DFT results

compound, symmetry, case, theory, remark, result
PdAs2O6, P-31m, carbon in an interstitial position, r²SCAN, -, relaxation volume of one C interstitial 36.2 Å³; change in total cell magnetisation on addition of one carbon atom 2.96 μB
ordered HgSn0.5Si0.5P2, I-4, carbon in an interstitial position, r²SCAN, -, relaxation volume of one C interstitial 25.6 Å³; change in total cell magnetisation on addition of one carbon atom 0.00 μB
SiO2, I-42d, carbon in an interstitial position, r²SCAN, with one O atom pushed out of its site, relaxation volume of one C interstitial 18.1 Å³
Hf2Al4C5, R-3m, native carbon interstitial, r²SCAN, -, relaxation volume of one C interstitial 3.8 Å³; change in total cell magnetisation on addition of one carbon atom 0.00 μB
Pr3Th5As8, R-3m, carbon in an interstitial position, r2SCAN+rVV10, 4f moments left out, relaxation volume of one C interstitial 10.6 Å³; change in total cell magnetisation on addition of one carbon atom 0.00 μB
La9Ni5O19, Fmm2, carbon in an interstitial position, r2SCAN+U, -, relaxation volume of one C interstitial 28.5 Å³; change in total cell magnetisation on addition of one carbon atom 2 μB
Ti4C3N, Pm-3m, native carbon interstitial, r²SCAN, -, relaxation volume of one C interstitial 7.0 Å³; change in total cell magnetisation on addition of one carbon atom 0.00 μB
ScHf3N4, Pm-3m, carbon in an interstitial position, r²SCAN, with one N atom pushed out of its site, relaxation volume of one C interstitial 12.7 Å³
ordered InAs0.75P0.25, Pmm2, carbon in an interstitial position, r2SCAN+rVV10, -, relaxation volume of one C interstitial 17.8 Å³; change in total cell magnetisation on addition of one carbon atom 1.96 μB
IrSi64, R-3m, interstitial C, r²SCAN, -, relaxation volume of one C interstitial 9.6 Å³; change in total cell magnetisation on addition of one carbon atom 0.99 μB